Computed values

* FeB-type titanium monosilicide, +2% axial strain along [001] at fixed cross-section: r2SCAN average distance from each atom to its closest neighbor 2.492 Å, d_min(Si–first shell) 2.402 Å, longest Si–neighbour distance in the first coordination sphere 2.779 Å
* Br₂LuO₂Sc (No. 99), (001) plane strained biaxially by -3.6%, remaining dimensions unchanged: PBE+D3(BJ) average distance from each atom to its closest neighbor 2.382 Å, d_min(Sc–first shell) 2.059 Å, longest Sc–neighbour distance in the first coordination sphere 2.059 Å
* hafnium zirconate (No. 115), (001) plane strained biaxially by +1.5%, remaining dimensions unchanged: PBEsol average distance from each atom to its closest neighbor 2.079 Å, d_min(Zr–first shell) 2.085 Å, longest Zr–neighbour distance in the first coordination sphere 2.085 Å
* palladium ditelluride (No. 164), at the lattice parameters of NiTe₂: rev-vdW-DF2 average distance from each atom to its closest neighbor 2.675 Å, average Pd-site bond length (6 nearest neighbors) 2.675 Å